Computed values

At the r2SCAN+SOC level, BaLaAgTe2S in Cmcm shows a undoped carriers of each sign (600 K) of 4.9e+14 per cm³ and a undoped carriers of each sign (900 K) of 4.9e+16 per cm³.
According to r2SCAN+SOC, InSbSe in Cm has a undoped carriers of each sign (600 K) of 3.7e+14 per cm³ and a undoped carriers of each sign (900 K) of 3.7e+16 per cm³.
At the HSE06+SOC level, Pt5InP in P4/mmm shows a undoped carriers of each sign (300 K) of 1.4e+21 per cm³, a undoped carriers of each sign (600 K) of 1.5e+21 per cm³ and a undoped carriers of each sign (900 K) of 1.5e+21 per cm³.
At the r2SCAN+SOC level, stetindite (cerium(IV) silicate) shows a undoped carriers of each sign (900 K) of 9e+16 per cm³.
According to HSE06+SOC, BaP4Te2 in Pnma has a undoped carriers of each sign (900 K) of 6.8e+15 per cm³.
At the HSE06+SOC level, Ba2Ca2BiSbS in I4mm shows a undoped carriers of each sign (300 K) of 1.3e+14 per cm³, a undoped carriers of each sign (600 K) of 9.2e+16 per cm³ and a undoped carriers of each sign (900 K) of 1.2e+18 per cm³.
According to r2SCAN+SOC, delafossite CuTaN2 in R-3m (remark: The undoped crystal's own electrons and holes change the coefficient by 10 μV/K or more up to 10¹⁸ per cm³ at 600 K and up to 10¹⁹ at 900 K, and the second set's often at heavier doping and lower temperature too. Those values hang on the gap, and on giving electrons and holes the same relaxation time. r2SCAN usually makes a gap too narrow. HSE06 gives these bands a gap of 1.45 eV) has a undoped carriers of each sign (600 K) of 8.3e+16 per cm³ and a undoped carriers of each sign (900 K) of 2e+18 per cm³.
According to r2SCAN+SOC, wurtz-stannite Ag2CdSnS4 (remark: The undoped crystal's own electrons and holes change the coefficient by 10 μV/K or more up to 10¹⁹ per cm³ at 900 K, and the second set's often at heavier doping and lower temperature too. Those values hang on the gap, and on giving electrons and holes the same relaxation time. r2SCAN usually makes a gap too narrow. HSE06 gives these bands a gap of 1.41 eV) has a undoped carriers of each sign (600 K) of 1.6e+16 per cm³ and a undoped carriers of each sign (900 K) of 3.9e+17 per cm³.
According to HSE06+SOC, wurtz-stannite AgCd2GaSe4 has a undoped carriers of each sign (900 K) of 2.4e+15 per cm³.
According to r2SCAN+SOC, Sr3As4 in Fdd2 (remark: The undoped crystal's own electrons and holes change the coefficient by 10 μV/K or more up to 10¹⁸ per cm³ at 600 K and up to 10¹⁹ at 900 K, and the second set's often at heavier doping and lower temperature too. Those values, of which some even have their sign reversed, hang on the gap, and on giving electrons and holes the same relaxation time. r2SCAN usually makes a gap too narrow. HSE06 gives these bands a gap of 1.12 eV) has a undoped carriers of each sign (600 K) of 4.9e+16 per cm³ and a undoped carriers of each sign (900 K) of 1.6e+18 per cm³.
According to r2SCAN+SOC, FePS in P21/c (remark: The undoped crystal's own electrons and holes change the coefficient by 10 μV/K or more up to 10¹⁹ per cm³ at 600 K and up to 10²⁰ at 900 K, and the second set's often at heavier doping and lower temperature too. Those values, of which some even have their sign reversed, hang on the gap, and on giving electrons and holes the same relaxation time. r2SCAN usually makes a gap too narrow) has a undoped carriers of each sign (600 K) of 8.6e+17 per cm³ and a undoped carriers of each sign (900 K) of 1.5e+19 per cm³.
At the r2SCAN+SOC level, Ag2MgGeTe4 in I-42m (remark: The undoped crystal's own electrons and holes change the coefficient by 10 μV/K or more up to 10¹⁸ per cm³ at 300 K, up to 10¹⁹ at 600 K and up to 10²⁰ at 900 K, and the second set's often at heavier doping and lower temperature too. Those values, of which some even have their sign reversed, hang on the gap, and on giving electrons and holes the same relaxation time. r2SCAN usually makes a gap too narrow. HSE06 gives these bands a gap of 0.60 eV) shows a undoped carriers of each sign (300 K) of 4.9e+16 per cm³, a undoped carriers of each sign (600 K) of 2.2e+18 per cm³ and a undoped carriers of each sign (900 K) of 1.3e+19 per cm³.
According to r2SCAN+SOC, copper germanium telluride in Imm2 (remark: The undoped crystal's own electrons and holes change the coefficient by 10 μV/K or more up to 10²¹ per cm³ at 300 K, up to 10²¹ at 600 K and up to 10²¹ at 900 K, and the second set's often at heavier doping and lower temperature too. Those values, of which some even have their sign reversed, hang on the overlap, and on giving electrons and holes the same relaxation time. r2SCAN can close a real gap) has a undoped carriers of each sign (300 K) of 3.2e+20 per cm³, a undoped carriers of each sign (600 K) of 3.6e+20 per cm³ and a undoped carriers of each sign (900 K) of 4.3e+20 per cm³.
At the r2SCAN+SOC level, CuTaF6 in R-3 (remark: The undoped crystal's own electrons and holes change the coefficient by 10 μV/K or more up to 10¹⁹ per cm³ at 900 K, and the second set's often at heavier doping and lower temperature too. Those values hang on the gap, and on giving electrons and holes the same relaxation time. r2SCAN usually makes a gap too narrow. HSE06 gives these bands a gap of 2.69 eV; The holes are so heavy that they may hop rather than move in bands, which the calculation assumes) shows a undoped carriers of each sign (600 K) of 4.2e+16 per cm³ and a undoped carriers of each sign (900 K) of 3.5e+18 per cm³.
At the r2SCAN+SOC level, CsCl-type lead(II) sulfide (remark: The undoped crystal's own electrons and holes change the coefficient by 10 μV/K or more up to 10²¹ per cm³ at 300 K, up to 10²¹ at 600 K and up to 10²¹ at 900 K, and the second set's often at heavier doping and lower temperature too. Those values hang on the overlap, and on giving electrons and holes the same relaxation time. r2SCAN can close a real gap. HSE06 gives these bands no gap) shows a undoped carriers of each sign (300 K) of 9.4e+20 per cm³, a undoped carriers of each sign (600 K) of 9.8e+20 per cm³ and a undoped carriers of each sign (900 K) of 1e+21 per cm³.
According to HSE06+SOC, kesterite Cu2ZnGeTe4 has a undoped carriers of each sign (300 K) of 5.7e+15 per cm³, a undoped carriers of each sign (600 K) of 6.7e+17 per cm³ and a undoped carriers of each sign (900 K) of 4.7e+18 per cm³.
At the HSE06+SOC level, MgZn2P2 in P-3m1 shows a undoped carriers of each sign (600 K) of 5.4e+14 per cm³ and a undoped carriers of each sign (900 K) of 5.6e+16 per cm³.
According to r2SCAN+SOC, Nb2NiRuSn2 in I-42d (remark: The undoped crystal's own electrons and holes change the coefficient by 10 μV/K or more up to 10¹⁹ per cm³ at 600 K and up to 10²⁰ at 900 K, and the second set's often at heavier doping and lower temperature too. Those values, of which some even have their sign reversed, hang on the gap, and on giving electrons and holes the same relaxation time. HSE06 gives these bands a gap of 0.58 eV) has a undoped carriers of each sign (300 K) of 1.7e+16 per cm³, a undoped carriers of each sign (600 K) of 1.9e+18 per cm³ and a undoped carriers of each sign (900 K) of 1.6e+19 per cm³.
According to HSE06+SOC, SrBiS2F in P4/nmm has a undoped carriers of each sign (600 K) of 1.1e+17 per cm³ and a undoped carriers of each sign (900 K) of 1.7e+18 per cm³.
At the HSE06+SOC level, stage-1 rubidium graphite shows a undoped carriers of each sign (300 K) of 3.1e+21 per cm³, a undoped carriers of each sign (600 K) of 3.2e+21 per cm³ and a undoped carriers of each sign (900 K) of 3.2e+21 per cm³.
At the r2SCAN+SOC level, BaCu2SnSeS3 in P1 (remark: The undoped crystal's own electrons and holes change the coefficient by 10 μV/K or more up to 10¹⁸ per cm³ at 900 K, and the second set's often at heavier doping and lower temperature too. Those values hang on the gap, and on giving electrons and holes the same relaxation time. r2SCAN usually makes a gap too narrow. HSE06 gives these bands a gap of 1.97 eV) shows a undoped carriers of each sign (600 K) of 1e+15 per cm³ and a undoped carriers of each sign (900 K) of 9.7e+16 per cm³.
At the HSE06+SOC level, Te2Se in P6_3mc shows a undoped carriers of each sign (300 K) of 4.1e+15 per cm³, a undoped carriers of each sign (600 K) of 8.2e+17 per cm³ and a undoped carriers of each sign (900 K) of 7e+18 per cm³.
According to r2SCAN+SOC, barium tantalum oxynitride in P4/mmm (remark: The undoped crystal's own electrons and holes change the coefficient by 10 μV/K or more up to 10¹⁹ per cm³ at 900 K, and the second set's often at heavier doping and lower temperature too. Those values hang on the gap, and on giving electrons and holes the same relaxation time. r2SCAN usually makes a gap too narrow. HSE06 gives these bands a gap of 1.43 eV) has a undoped carriers of each sign (300 K) of 3.7e+13 per cm³, a undoped carriers of each sign (600 K) of 6.9e+16 per cm³ and a undoped carriers of each sign (900 K) of 1.5e+18 per cm³.
At the r2SCAN+SOC level, Cu2InAlSeS3 in P1 (remark: The undoped crystal's own electrons and holes change the coefficient by 10 μV/K or more up to 10¹⁸ per cm³ at 900 K, and the second set's often at heavier doping and lower temperature too. Those values hang on the gap, and on giving electrons and holes the same relaxation time. r2SCAN usually makes a gap too narrow. HSE06 gives these bands a gap of 1.87 eV) shows a undoped carriers of each sign (600 K) of 2e+15 per cm³ and a undoped carriers of each sign (900 K) of 1.2e+17 per cm³.